Computed values

HSE06 ΔSCF on r²SCAN geometries gives a Ti_Hf-F_i pair in m-HfO2 (charge -1, atom: Ti with 7 O at 1.86 to 2.49 Å, part of the defect) (remark: such values missed their lab check, which had only other elements) a core-level Ti 2p binding-energy shift (relative to Ti on Hf's site at charge 0) of -0.35 eV.